Calculated properties

Crystal; Symmetry; System; Method; Remark; Result; observed
trigonal ordered AlSe0.75S0.25; P3m1; -; PBE+D3(BJ); -; "C13 9.75 GPa; C33 35.78 GPa; C44 9.02 GPa"; -
rhombohedral GaLuO3; R32; -; GGA-PBEsol; -; CBM effective mass 0.29 m_e; -
Sr4ScMn2O9; Fmm2; -; r²SCAN; -; net spin moment 0.44 μB per atom; -
orthorhombic TiTaAl2; Pmmm; at 1.5 GPa; r2SCAN+rVV10; -; "electronic density of states near the Fermi level (within about 0.2 eV) 0.551 states/eV per atom; avg. Fermi velocity v_F 4.692 10⁵ m/s"; -
tetragonal V4Ag5; I4/mmm; -; PET-MAD-S 1.6 (machine-learned potential); -; "C11 116.5 GPa; C12 126.8 GPa; C13 95.92 GPa; C33 164.7 GPa; C44 69.87 GPa"; -
wurtzite SiGe; P63mc; +2.4% uniaxial strain along [11-20]; LDA; -; "elastic strain energy 5.833 meV atom⁻¹; uniaxial stress (tension positive) 3.708 GPa"; -
WMo3SSe7; -; sheet, -1% biaxial strain in its plane; WC; -; CBM effective mass 0.52 m_e; -
monoclinic ordered Ga0.75Al0.25N; Pm; at 5 GPa; GGA-PBEsol; -; CBM effective mass 0.22 m_e; -
monoclinic Hf4AgCu; C2/m; -2% uniaxial strain along [001]; MACE-MPA-0 (machine-learned potential); -; "elastic strain energy 3.314 meV atom⁻¹; uniaxial stress (tension positive) -2.682 GPa"; -
MnSnTe3; R3; -; MACE-MPA-0 (machine-learned potential); doubtful: it relaxed to a cell whose proportions differ from the given one's by over 8%; "C44 10.81 GPa; Poisson's ratio (Hill) 0.285; longitudinal sound velocity v_l (polycrystalline) 2.508 km/s; polycrystalline transverse sound velocity 1.375 km/s; elastic-constant Debye temperature T_D 145.9 K"; -
tetragonal ordered Sn0.1Si0.4Ge0.5; I-4m2; -1.5% biaxial strain in the (001) plane; GFN1-xTB (tight binding); -; atomic volume 23.6 Å³ per atom; -
4H-ZnS; -; -0.8% biaxial strain in the (0001) plane; HSE06@PBE; -; theoretical E_g^dir 3.454 eV; unstrained ZnS (4H, P63mc): band gap 3.85 eV